Computed values

Calculations on interstitial H in amorphous In-Ga-Sn-Zn oxide (In:Ga:Sn:Zn = 2:1:1:2) (charge +1, as a hydroxyl whose O is bonded to Zn at 2.10 Å, In at 2.15 Å, In at 2.22 Å, with the next O 1.95 Å from H) with r2SCAN (remark: a learned potential made the glass; this method's wavenumbers just missed their lab check) yield a harmonic O–H stretch wavenumber of 3431 cm-1, a d(O–H) of 0.982 Å and a Bader charge of H of 0.63 e.
With RPBE on r2SCAN geometries, we obtain for interstitial Be in Ta [P42/mnm] (remark: not checked against measurements) a solution energy of Be relative to bulk Be of 1.36 eV.
With detailed balance with unit sticking on optB88-vdW//rev-vdW-DF2, we obtain for SiCl3N(C(CH3)(NCH3))(CH3)* on CoSi2(110) (Co/Si termination) (remark: the same calculation in rev-vdW-DF2 missed its lab check on binding energies; a lower, chelated state may have been missed) a lg(k_des/s⁻¹) at T = 200 °C of 10.6, a lg(k_des/s⁻¹) at T = 300 °C of 12.1 and a lg(k_des/s⁻¹) at T = 400 °C of 13.1.
Calculations on a defect pair of an O-site vacancy and a Zn-for-Al substitution (V_O–Zn_Al) in sapphire (Al2O3) (charge-state-specific ground-state geometry) with HSE06 (remark: the supercell may bias an open shell's anisotropy; not checked against measurements) yield an ε(0/-1) − E_VBM at ΔV/V = -1.5% (hydrostatic) of 3.962 eV, an ε(0/-1) − E_VBM at ΔV/V = +1.5% (hydrostatic) of 3.984 eV, a (0/-1) charge transition level above the VBM at -2% biaxial strain in the (001) plane of 3.855 eV, a (0/-1) charge transition level above the VBM at +2% biaxial strain in the (001) plane of 3.885 eV, a CTL (0/-1) from the valence band edge at -1% strain, [100] uniaxial loading, most favourable orientation of 3.955 eV and a CTL (0/-1) from the valence band edge at +1% strain, [100] uniaxial loading, most favourable orientation of 3.962 eV.
Calculations on Ga vacancy near the pseudomorphic Al0.25Ga0.75N/GaN(0001) interface (6.1 Å from interface 2 into the Al0.25Ga0.75N facing the N-polar (000-1) face of GaN, bonded to 4 N) with HSE06 (remark: one site in one model) yield a net spin magnetic moment in charge state -3 of 0.00 Bohr magnetons and a d(N–N), shortest across the vacancy in the -3 charge state of 3.53 Å.
Calculations on a defect pair of a B-site vacancy and an O-for-N substitution (V_B–O_N) in cubic BN [F-43m] (charge 0, spin 1, about C3v symmetry, nucleus: O with 3 B at 1.53 Å, part of the defect, 2.8 Å from the atom with the most spin) with PBEsol on HSE06 geometries yield an isotropic part of the ¹⁷O hyperfine tensor of 2.17 MHz, an axial component of the ¹⁷O hyperfine tensor, (A∥ − A_iso)/2 of 0.07 MHz, a ¹⁷O quadrupolar coupling constant CQ of 7.99 MHz and a ∫(ρ↑ − ρ↓) dV over the atom's Voronoi cell of 0.006 electrons.
Calculations on a defect pair of an Y-for-Hf substitution and a Sn-for-Hf substitution (Y_Hf–Sn_Hf) in baddeleyite-type HfO2 (charge 0, spin 1/2, about C1 symmetry, nucleus: O with 3 Hf at 2.05 to 2.13 Å, 2.74 Å from the atom with the most spin) with HSE06 yield a smallest-magnitude principal value of the ¹⁷O hyperfine tensor of 0.87 MHz, a ¹⁷O principal hyperfine coupling constant (middle by magnitude) of 0.92 MHz, a ¹⁷O HFC principal value Aii (greatest in magnitude) of -11.1 MHz and a core contribution to the ¹⁷O Fermi contact term of 3.18 MHz.
Calculations on the SiH2I adsorbate on the NiSi(111) slab with mixed Ni–Si termination and a pre-existing adlayer of 1.7 CH2CHCH2 units per nm² (slab area 1.16 × 10⁻¹⁴ cm² per cell) with optB88-vdW//rev-vdW-DF2 (remark: the same calculation in rev-vdW-DF2 missed its lab check on clean surfaces) yield a reaction energy to form it from the gases SiH4, HI and H2 of -1.89 eV and a change in adsorption energy relative to the clean surface (positive = weaker binding) of -0.01 eV.
With r2SCAN+rVV10//rev-vdW-DF2, we obtain for the reaction Al(N(CH3)2)3* + RuF5* → Al(N(CH3)2)3F* + RuF4* on Al/Ru-terminated RuAl(110) (remark: the same calculation in rev-vdW-DF2 missed its lab check; the energy of spin polarization is rev-vdW-DF2's; the barrier may be far too high, as the top wasn't joined to the reactant; no saddle, as the path falls straight to the products; the slab's lower magnetic state isn't used; further bonds break past the saddle) a maximum energy along the proposed reaction path, relative to the separately adsorbed reactants of 0.35 eV.
Calculations on vacant O site near the boundary between non-crystalline La2O3 and non-crystalline HfO2 (interface 2, depth 5.2 Å into a-HfO2, 3 hafnium neighbors) with r2SCAN (remark: one site in one model; a metastable level in HSE06; the glass itself may hold the carrier; includes a wider rearrangement of the stack; not converged with the cell's size; the same calculation in HSE06 missed its lab check) yield a (+1/0) charge transition level above the VBM of amorphous La2O3 of 2.78 eV.
Calculations on a free-standing (100) film of 6 cation layers cut from polar orthorhombic (Pca21) ZrO2 (polar axis c, 1×2 cell, bare, doped with 1 La for Zr and 1 F for O per 51 Å² cell, dopants in the second cation layer) with one-shot HSE06 on r2SCAN+rVV10 orbitals and geometries (remark: not checked against measurements) yield a La substitution energy, hexagonal La2O3 and HF consumed and monoclinic ZrO2 and H2O produced of -0.813 eV per La.
Calculations on a bilayer of PtSSe (S-Pt-Se from the bottom) on GaS midway between AbbA BcA and AbbA CaB stacking (anion positions in capital letters, lowest plane first, strained to remove the lattice mismatch) with LDA (remark: not checked against measurements) yield an E − E(AbbA BcA) of 25.22 meV per unit cell, a spacing of the atomic planes bounding the van der Waals gap of 2.962 Å and an electrostatic potential difference (vacuum above minus vacuum below) of 487.6 mV.
Calculations on cubic GaN [F-43m] (tensile axis ∥ [111], all other σij = 0) with r2SCAN yield a dilatation at 13.6% applied strain in tension of 10.9 %, a dilatation at 15% applied strain in tension of 12.4 % and a dilatation at 17.5% applied strain in tension of 15.5 %.
With RPBE//r2SCAN+rVV10, we obtain for the etch step (*Ge)3GeCl + F(g) → (*Ge)2GeClF + *Ge• (F• breaking the Ge-Ge back bond) on Cl/Ge(111) at a coverage of one Cl on every top-layer Ge atom (simulation box with 1.25 nm² in-plane area) (remark: not checked against measurements) an energy of the product state with respect to the non-interacting reactants of -1.99 eV.
Calculations on the reaction O-H* + TiBr4 → O-TiBr3* + HBr (first ligand exchange) on OH-terminated anatase TiO2(001) with 4.7 terminal OH groups per nm² (slab model with a 1.28 nm² lateral cell) with HSE06-D3(BJ)//r2SCAN+rVV10 (remark: not checked against measurements; other bonds change too) yield a binding energy before reaction (negative if bound) of -1.31 eV.
Calculations on an O atom (bonded to 4 In; 2.74 Å from the defect) at interstitial H (charge -1; as H on metal; nearest metals Zn at 1.7 Å, In at 1.9 Å, In at 3.1 Å, Zn at 3.2 Å and In at 3.2 Å) in amorphous InGaZnO_x (In/Ga/Zn molar ratio 4/1/1) with LAK on r2SCAN geometries (remark: such values missed their lab check; a learned potential made the glass; usually not the lowest form at this charge; the sign means little, as η is near 1) yield a ¹⁷O quadrupole coupling constant (C_Q) of -2.05 MHz.
With r2SCAN on r2SCAN+rVV10 geometries, we obtain for the reaction Si-N + HBr → Si-Br + H-N of one molecule with one Si-N bond in amorphous SiOCN network in which 11% of the atoms are hydrogen (simulation cell Si40O40N18C10H14) (single site selected for low ETS, d(Si–N) = 1.69 Å, attacked Si bonded to 2 O + 2 N, leaving N to 1 H + 2 Si at θ = 117°, 135° from this bond) (remark: barely checked against measurements; the glass is a bond-switching model; probably about 0.2 eV too low, to judge by coupled cluster on molecules; the highest of 2 saddles; the attacked bond doesn't fully break) a transition-state energy relative to the gas-phase molecule and pristine glass of 0.38 eV and a barrier height from the molecule's lowest-energy configuration adjacent to the bond of 0.54 eV.
With LAK ΔSCF on r2SCAN geometries, we obtain for a random atom in InGaZnO4 (amorphous, quench rate = 3 K/ps) (pristine) (remark: not checked against measurements; a learned potential made the glass) a mean In 3d core-level binding-energy shift over 16 sites (relative to the In mean in the defect-free film) of -0.08 eV, an Eb(In 3d, lowest of 16 sites) − Eb(In 3d, defect-free film mean) of -0.64 eV, an In 3d core-level shift (CLS) from the mean In 3d BE of the defect-free film, maximum across 16 sites of 0.37 eV, a 1σ of the In 3d CLS (N = 16 sites) of 0.28 eV, an In 3d XPS binding-energy shift from the element's average in the defect-free film (mean over the 8 sites 5-fold coordinated by O) of 0.06 eV and an In 3d XPS binding-energy shift from the element's average in the defect-free film (mean over the 8 sites 6-fold coordinated by O) of -0.21 eV.
Calculations on an N atom (in C6H18HfN3; bonded to 2 C and Hf; one of 2 alike) of the adsorbed product of the step Hf(NMe2)4 → Hf(NMe2)3* + NMe2* on half-monolayer (2×1) phase of O in triply coordinated sites on W(110) (areal coverage of 0.88 per square nanometer) with r2SCAN ΔSCF on r2SCAN+rVV10 geometries (remark: not checked against measurements; the product may have lower forms) yield an initial-state N 1s CLS (ref.: N bonded to 2 C and Hf in gas-phase TDMAHf, work function Φ of the adsorbate-free surface added) of 1.61 eV.
Calculations on the reaction MgCl2(THF)* + THF(g) → MgCl2(THF)2* at a top Mg atom (originally bonded to 5 O) on bare (100) facet of MgO (periodic surface cell, 1.41 nm² in area) with r2SCAN+rVV10 (remark: not checked against measurements; a state may be metastable) yield a reaction energy of the ligand's uptake of -0.33 eV.
Calculations on interstitial H near the interface of Al2O3 on In0.5Ga0.5As(110) (8.0 Å into the In0.5Ga0.5As from interface 2, the lower (110) face of In0.5Ga0.5As against Al2O3, bonded to 1 As at charge +1, bonded to 1 Ga at charge -1) with HSE06 (remark: one site in one model; this method missed its lab check) yield an effective correlation energy U (negative for negative-U behavior), charge state 0 of -0.74 eV.
Calculations on an O atom (bonded to 2 In and 1 Ga; to 2 In, 1 Ga and 1 Zn without the defect; 2.45 Å from the defect) at an O vacancy (charge +2; the missing O was bonded to 1 In, 2 Ga and 1 Zn; nearest metals Ga at 2.1 Å, Ga at 2.3 Å, In at 2.7 Å, Ga at 3.0 Å and Zn at 3.0 Å) in amorphous InGaZnO_x (In/Ga/Zn molar ratio 2/1/1) with r2SCAN (remark: not checked against measurements; a learned potential made the glass; includes a lasting rearrangement of the glass; without the cell's charged background, about 0.2 eV higher per unit of positive charge; with the core hole its sign may differ) yield an O 1s BE shift (initial state only) vs. mean O BE of the defect-free film of 0.10 eV and an initial-state O 1s core-level binding energy shift relative to the same atom in the defect-free structure of -0.10 eV.
Calculations on a C atom (bonded to 2 H and 2 C; one of 2 alike) of intact adsorbed tricarbonyl(1,3-cyclohexadiene)ruthenium on OH-terminated m-ZrO2(-111) (4.5 bridging OH nm⁻²) (areal coverage of 0.75 per square nanometer) with r2SCAN ΔSCF on r2SCAN+rVV10 geometries (remark: not checked against measurements) yield a core-level C 1s binding-energy shift (relative to C bonded to 2 H and 2 C in gaseous Ru(chd)(CO)3) of -0.41 eV, an initial-state part of the C 1s shift (relative to C bonded to 2 H and 2 C in gaseous Ru(chd)(CO)3) of 0.33 eV and a final-state (screening) part of the C 1s shift (relative to C bonded to 2 H and 2 C in gaseous Ru(chd)(CO)3) of -0.74 eV.
Calculations on a defect pair of a Sr-for-La substitution and a Hf-for-La substitution (Sr_La–Hf_La) in hexagonal La2O3 (charge +1, spin 1/2, about C1 symmetry, nucleus: O with 1 Hf at 2.01 Å and 3 La at 2.52 to 2.81 Å, part of the defect, 2.42 Å from the atom with the most spin) with r2SCAN on HSE06 geometries (remark: a lower, rearranged state exists) yield a ¹⁷O quadrupolar coupling constant CQ of -3.90 MHz and a ∫(ρ↑ − ρ↓) dV over the atom's Voronoi cell of 0.245 electrons.
Calculations on Cu(dmap)2 adsorbed on Al/Cu-terminated η2-CuAl(001) (axes b < c < a) (dmap: 1-dimethylamino-2-propoxide) with detailed balance with unit sticking on rev-vdW-DF2 (remark: this method missed its lab check on binding energies) yield a lg(k_des/s⁻¹) at T = 200 °C of -32.7, a lg(k_des/s⁻¹) at T = 300 °C of -23.6 and a lg(k_des/s⁻¹) at T = 400 °C of -17.2.
With rev-vdW-DF2//r2SCAN+rVV10, we obtain for the reaction Ge2H5* + H* → GeH2* + GeH4(g) (elimination from an adsorbed fragment; the group's GeH3 leaves with the other site's H, and its Ge atom bonds to that site) at two bonded surface atoms (Si-Ge2H5 and Si-H) on otherwise H-covered Si(110) (1.25 nm² cell) (remark: not checked against measurements) an E(separated products) − E(initial state) of 1.79 eV, a reaction energy to the adsorbed products, before desorption of 1.62 eV and a desorption energy of the gaseous byproduct of 0.18 eV.
With G0W0@ωB97X-D3(BJ)//ωB97X-D3(BJ), we obtain for gaseous RhCp(cod) (name: (1,5-cyclooctadiene)(cyclopentadienyl)rhodium) (remark: not checked against measurements) an IE of occupied level 7, numbered from the top with degenerate levels merged of 9.9 eV, an IE of occupied level 8, numbered from the top with degenerate levels merged of 10.0 eV, an IE of occupied level 9, numbered from the top with degenerate levels merged of 11.2 eV, an IE of occupied level 10, numbered from the top with degenerate levels merged of 12.1 eV, an IE of occupied level 11, numbered from the top with degenerate levels merged of 12.2 eV and an IE of occupied level 12, numbered from the top with degenerate levels merged of 12.5 eV.
Calculations on Ta-doped MgZnO2 (Pmc2₁), 6.25% Ta_Mg, 1.3×10²¹ cm⁻³ (ordered alloy, periodic array of neutral dopants, at the undoped r2SCAN lattice, site symmetry 1) with r2SCAN (remark: not checked against measurements; another form is close in energy, and other methods may prefer it) yield a spin–orbit coupling (SOC) contribution to the Fermi level position above the conduction band bottom for rigid-band filling of the pure host to the same electron density of 0.000 eV.
Calculations on the reaction O-ZnCl* + H2O → O-Zn(OH)* + HCl (co-reactant's ligand exchange; following O-H* + ZnCl2 → O-ZnCl* + HCl; the grafted Zn is bonded to one O and one OH of the surface) on α-cristobalite SiO2(101) with 4.9 single silanols per nm² (1.63 nm² cell) with RPBE//r2SCAN+rVV10 (remark: r2SCAN+rVV10 missed its lab check on barriers) yield an Ea (from the adsorbed state) of 1.51 eV, an E(TS) − E(separated reactants) of 0.94 eV, a reverse activation energy relative to the adsorbed products of 0.17 eV and an overall barrier for reaction and desorption, taken as the largest uphill energy difference from any earlier to any later state of 1.51 eV.
With r2SCAN, we obtain for a neutral Co-site vacancy (V_Co) in cubic CoTi [Pm-3m] (reference state for the removed atom: pure Co) (remark: not checked against measurements; run without spin, though r2SCAN and PBEsol would make the crystal ferromagnetic) a defect formation energy of 0.8 eV.
Calculations on an O atom (bonded to 2 Si at 1.62 to 1.64 Å with an angle of 132°; 4.2 Å from the defect's centre; 0.9 Å into the amorphous SiO2 from the Si0.75Ge0.25/SiO2 interface at the channel's upper face) at a Si vacancy with added 2 H (charge 0; 2.5 Å into the Si0.75Ge0.25 from the Si0.75Ge0.25/SiO2 interface at the channel's upper face) in a stack of HfO2/SiO2 on Si0.75Ge0.25(001) strained to Si with r2SCAN ΔSCF on HSE06 geometries (remark: atoms' shifts narrowly missed their lab check; one small model of the interface; the alloy is an ordered stand-in) yield a ΔBE of O 1s (reference: mean line inside the a-SiO2 on top of the channel, defect absent) of -0.64 eV.
With r2SCAN on HSE06 geometries, we obtain for a Tc-for-Si substitution (Tc_Si) in beta-Si3N4 (charge 0, spin 1/2, about Cs symmetry, nucleus: Si with 4 N at 1.70 to 1.74 Å, 3.01 Å from the atom with the most spin, mean of 2 alike) a ∫(ρ↑ − ρ↓) dV over the atom's Voronoi cell of 0.005 electrons.